DFT results

Q: What does r2SCAN+SOC give for CdZnSi2SbP3 (P1)?
A: The V/N is 22.0 Å^3/atom.

Task: estimate the GGA-PBEsol result for TiMoNiAl (F-43m).
Answer: lowest optical phonon frequency at Γ (imaginary shown as negative) 182.6 cm^-1, total EPC strength λ 0.860 and average distance an electron travels between collisions at room temperature 1.638 nm

Task: estimate the PBEsol+DMFT result for F6 Pd1 Pt1 (R-3, no. 148).
Answer: maximum PM-phase persistent d-shell moment 1.765 μB and largest instantaneous d-shell magnetic moment 1.834 μB

Task: estimate the r2SCAN meta-GGA result for Hg3 Pb1 S3 Te1 (Pmn21, no. 31).
Answer: V/N 28.5 Å^3/atom

Task: estimate the WC result for Mg2CuGaSe4 (I-42m).
Answer: theoretical E_g (direct) 0.848 eV

Q: What does r2SCAN meta-GGA give for C3 Ge5 (I-42m, no. 121)?
A: The formation enthalpy is 0.49 eV/atom.

Q: What does GGA-PBEsol give for Al1 Ga1 In2 Sb4 (Pm, no. 6)?
A: The lowest optical phonon frequency at Γ (imaginary shown as negative) is 28.46 cm^-1.

Task: estimate the r2SCAN meta-GGA result for Cr5 Ga2 Hf1 (P-4m2, no. 115).
Answer: density of states N(E) averaged over approximately E_F ± 0.2 eV 0.761 states/eV per atom

Task: estimate the HSE06 hybrid DFT result for Au1 Pd1 Rh1 Zr1 (Pmmm, no. 47) (uniaxially strained by +1.6% along [010]).
Answer: density of states N(E) averaged over approximately E_F ± 0.2 eV 0.138 states/eV per atom, elastic strain energy 2.573 meV atom⁻¹ and stress along the uniaxial loading direction (positive for tension) 3.125 GPa

Q: What does GGA-PBEsol give for Al3 Cu1 Sc2 (P-6m2, no. 187)?
A: The lowest optical phonon frequency at Γ (imaginary shown as negative) is -35.81 cm^-1.

Q: What does GGA-PBEsol give for Ba1 Ca1 In2 Mg2 (P-3m1, no. 164) (remark: without LO-TO splitting)?
A: The highest Γ-point phonon frequency is 237 cm^-1.

Task: estimate the AM05 result for Au1 Pt2 Zn3 (P4/mmm, no. 123) (under 1.5 GPa).
Answer: theoretical bandgap energy 0.00 eV

Q: What does HSE06 hybrid DFT give for Fe1 Zn2 (Cmcm, no. 63)?
A: The formation enthalpy is -0.02 eV/atom.

Task: estimate the GGA-PBEsol result for ZnC4H4Se3S (P1, no. 1).
Answer: V/N 17.7 Å^3/atom

Q: What does GGA-PBEsol give for O1 P1 Sc1 Se2 Te1 (P1, no. 1)?
A: The CBM effective mass is 0.84 m0.

Q: What does GGA-PBEsol give for Hf1 Mg2 O4 (Pbam, no. 55) (remark: doubtful)?
A: The direction-averaged lattice contribution to the thermal conductivity at room temperature is 6.072 W/(m·K) and the average lattice thermal conductivity of the isotopically pure crystal at room temperature is 6.110 W/(m·K).